{"compound": "H/Si(100)-(2×1) with H-Si-Si-H dimers", "system": "etch step (*Si)2(*SiH)CF + HF(g) → (*Si)2CHF + *SiHF (HF breaking the C-Si dimer bond; C in place of the reacting Si atom), simulation box with 1.18 nm² in-plane area", "method": "HSE06-D3(BJ)//r2SCAN+rVV10 with a ωB97M-V cluster correction", "remark": "not checked against measurements", "reactant adsorption energy (negative if bound) [eV]": -0.27, "product energy minus the sum of the isolated reactant energies [eV]": -2.19}
{"compound": "OH-terminated amorphous SiO2 (4.1 OH nm⁻²)", "system": "etch step (*O)2SiF2 + HBr(g) → (*O)SiBrF2 + *OH (HBr breaking the Si-O back bond; once the site has reacted with 1 HF), at the Si atom initially bonded to two F (1.57, 1.58 Å) and two O (1.60, 1.61 Å), 1.61 Å bond cleaved, 1.45 nm² surface cell", "method": "RPBE//r2SCAN+rVV10", "remark": "not checked against measurements; one patch of a glass that a learned potential made; one site of one small amorphous model; the surface is metastable, as it has a lower form", "reactant adsorption energy (negative if bound) [eV]": 0.00, "product energy minus the sum of the isolated reactant energies [eV]": 0.12, "energy change on forming the product from the separated reactants at the most favourable site identified [eV]": 0.08}